Computed values

r2SCAN predicts that Ga incorporated on the Sn sublattice (GaSn) in hexagonal ordered Sn0.5Ge0.5 (P63mc) (1 of 18 replaced) has a density of states within about 0.4 eV of the Fermi level of 0.102 states/eV per atom.
BLYP predicts that Ga substituting for Al (next to 4 Ag and 8 Al) in AgAl3 (Cmmm) (1 in 24) has a density of states within about 0.4 eV of the Fermi level of 0.333 states/eV per atom.
LDA gives N incorporated on the C sublattice (NC) (site 1 of 2) in orthorhombic Hf2TiC3 (Immm) (x_N = 16.7%) a density of states within about 0.4 eV of the Fermi level of 0.179 states/eV per atom.
PBEsol gives L12 AgPt3 a density of states within about 0.4 eV of the Fermi level of 0.870 states/eV per atom, a shear modulus (Hill average) of 74.86 GPa, a Young's modulus (Hill average) of 203.5 GPa, an energy of mixing from Pt and Ag in the Fm-3m structure of 27.64 meV/atom, a Poisson's ratio (Hill average) of 0.359 and a longitudinal speed of sound in a polycrystal of 4.254 km/s.
PBE+D3(BJ) predicts that monoclinic NbMo2WS3Se5 (Pm) (remark: doubtful) has a density of states within about 0.4 eV of the Fermi level of 0.265 states/eV per atom.
r2SCAN predicts that Ba incorporated on the La sublattice (BaLa) in tetragonal LaBC (I4mm) (1 of 8 replaced) has a density of states within about 0.4 eV of the Fermi level of 0.369 states/eV per atom.
PBE+D3(BJ) gives monoclinic SnPtS2TeSe (Pm) a density of states within about 0.4 eV of the Fermi level of 0.252 states/eV per atom and an energy of mixing from SnPtS2Se2 and SnPtS2Te2 in the P3m1 structure of 7.003 meV/atom.
PBE+D3(BJ) gives rhombohedral ordered In0.5Ga0.5Te (R-3m) a density of states within about 0.4 eV of the Fermi level of 0.420 states/eV per atom.
PBE predicts that N incorporated on the O sublattice (NO) in cubic Sr2RuFeO6 (Fm-3m) (x_N = 8.33%) (remark: not the ground state; doubtful) has a density of states within about 0.4 eV of the Fermi level of 0.357 states/eV per atom, a spin polarisation near the Fermi level of 26.20 %, a net spin moment of the cell of 8.941 μB and a largest spin moment on one atom of 3.649 μB.
TPSS gives rhombohedral GeSb2Se2Te2 (R-3m) a density of states within about 0.4 eV of the Fermi level of 0.312 states/eV per atom.
WC gives O incorporated on the N sublattice (O_N) in rhombohedral VTiCN (R3m) (x_O = 14.3%) a density of states within about 0.4 eV of the Fermi level of 0.435 states/eV per atom.
PBEsol gives trigonal ordered Ga2.5Al0.5N2P (P3m1) a density of states within about 0.4 eV of the Fermi level of 0.063 states/eV per atom.
r2SCAN predicts that Sn incorporated on the Sb sublattice (SnSb) in tetragonal La2Sb (I4/mmm) (1 of 10 replaced) has a density of states within about 0.4 eV of the Fermi level of 1.036 states/eV per atom.
PBE gives Sn incorporated on the Bi sublattice (SnBi) (3-fold site) in alpha-Bi2Pd (C2/m) (x_Sn = 6.25%) a density of states within about 0.4 eV of the Fermi level of 0.449 states/eV per atom.
r2SCAN predicts that hexagonal TlW6O18 (P6mm) (remark: doubtful) has a density of states within about 0.4 eV of the Fermi level of 0.079 states/eV per atom.
PBE+D3(BJ) gives P incorporated on the S sublattice (PS) (next to 3 Hf) in hexagonal WHfS4 (P-6m2) (x_P = 6.25%) (remark: doubtful) a density of states within about 0.4 eV of the Fermi level of 0.218 states/eV per atom.